[r2SCAN] Sn2Si3 (space group Imm2): near-Fermi-level density of states (DOS, window half-width ≈ 0.2 eV) = 0.044 states/eV per atom
[LDA (VWN)] B2 YRh (space group Pm-3m) (remark: doubtful): near-Fermi-level density of states (DOS, window half-width ≈ 0.2 eV) = 0.361 states/eV per atom, mean carrier speed at the Fermi energy = 3.632 10⁵ m/s
[PBE] Mo2Rh3 (space group P-3m1): near-Fermi-level density of states (DOS, window half-width ≈ 0.2 eV) = 1.352 states/eV per atom
[PBEsol] GaBSb2 (space group P3m1): near-Fermi-level density of states (DOS, window half-width ≈ 0.2 eV) = 0.097 states/eV per atom
[PBE] BaCaCu2O4 (space group Amm2), at 8 GPa: near-Fermi-level density of states (DOS, window half-width ≈ 0.2 eV) = 0.189 states/eV per atom
[PBEsol] HfTa2N3 (space group P-3m1): near-Fermi-level density of states (DOS, window half-width ≈ 0.2 eV) = 0.360 states/eV per atom
[r2SCAN] WHfS2Se2 (space group P-6m2): near-Fermi-level density of states (DOS, window half-width ≈ 0.2 eV) = 0.100 states/eV per atom
[optB88-vdW] YCrGe3 (space group P6_3/mmc), spins antiparallel between neighbouring (0001) planes: near-Fermi-level density of states (DOS, window half-width ≈ 0.2 eV) = 0.658 states/eV per atom, largest on-site spin moment = 1.262 Bohr magnetons
[WC] NbVW2 (space group P2/m): near-Fermi-level density of states (DOS, window half-width ≈ 0.2 eV) = 0.801 states/eV per atom, mean carrier speed at the Fermi energy = 4.842 10⁵ m/s
[LDA+SOC] Ga4PSb3 (space group P-43m) (remark: doubtful): near-Fermi-level density of states (DOS, window half-width ≈ 0.2 eV) = 0.028 states/eV per atom
[PBEsol] CaF2-type CoSi2, ε_biax = -0.5% in the (001) plane: near-Fermi-level density of states (DOS, window half-width ≈ 0.2 eV) = 0.339 states/eV per atom, mean carrier speed at the Fermi energy = 7.554 10⁵ m/s, strain energy = 0.503 meV per atom, avg. in-plane stress (+ = tension) = -1.182 GPa
[r2SCAN] TiVSnS6, 2D sheet, ε_biax = -1% in plane: near-Fermi-level density of states (DOS, window half-width ≈ 0.2 eV) = 0.426 states/eV per atom
[PBE] IrCoNi2Si4 (space group Pm), ε_biax = -3% in the (001) plane: near-Fermi-level density of states (DOS, window half-width ≈ 0.2 eV) = 0.358 states/eV per atom, strain energy = 23.70 meV per atom, avg. in-plane stress (+ = tension) = -10.17 GPa
[r2SCAN] Pt5PdGe2Si (space group Amm2), at 6 GPa: near-Fermi-level density of states (DOS, window half-width ≈ 0.2 eV) = 0.204 states/eV per atom
[LDA] 1T-NbTe2 (space group P-3m1), shear strain of +2.25% between the [1-100] and [0001] directions: near-Fermi-level density of states (DOS, window half-width ≈ 0.2 eV) = 0.635 states/eV per atom, mean carrier speed at the Fermi energy = 4.692 10⁵ m/s, strain energy = 0.989 meV per atom, τ = 0.577 GPa
[PBE+D3(BJ)] CuBiSe2 (space group Pmmn), +2.4% (010) biaxial strain, out-of-plane dimension fixed: near-Fermi-level density of states (DOS, window half-width ≈ 0.2 eV) = 0.269 states/eV per atom, strain energy = 10.78 meV per atom
[revPBE] Ga3NAs2 (space group P3m1): near-Fermi-level density of states (DOS, window half-width ≈ 0.2 eV) = 0.102 states/eV per atom
[LDA] Li2GaVO4 (space group C2/m): near-Fermi-level density of states (DOS, window half-width ≈ 0.2 eV) = 0.351 states/eV per atom, DOS spin polarization near EF = 99.77 %, largest on-site spin moment = 1.763 Bohr magnetons
[PBEsol] BiSmCuO4 (space group I4mm), +2.4% uniaxial strain along [100]: near-Fermi-level density of states (DOS, window half-width ≈ 0.2 eV) = 0.886 states/eV per atom, DOS spin polarization near EF = 89.03 %, largest on-site spin moment = 5.035 Bohr magnetons
[PBEsol] Ti4Si3Ge (space group P2/m), at 10 GPa: near-Fermi-level density of states (DOS, window half-width ≈ 0.2 eV) = 0.546 states/eV per atom
[r2SCAN] YCu (space group Pm-3m): near-Fermi-level density of states (DOS, window half-width ≈ 0.2 eV) = 0.553 states/eV per atom, mean carrier speed at the Fermi energy = 6.275 10⁵ m/s
[r2SCAN] TaSiC2 (space group P3m1): near-Fermi-level density of states (DOS, window half-width ≈ 0.2 eV) = 0.249 states/eV per atom
[revTPSS] NdPd2As2 (space group I4/mmm): near-Fermi-level density of states (DOS, window half-width ≈ 0.2 eV) = 0.901 states/eV per atom, DOS spin polarization near EF = 58.80 %, largest on-site spin moment = 3.040 Bohr magnetons
[PBEsol] AuCuBi (space group P4/nmm): near-Fermi-level density of states (DOS, window half-width ≈ 0.2 eV) = 0.364 states/eV per atom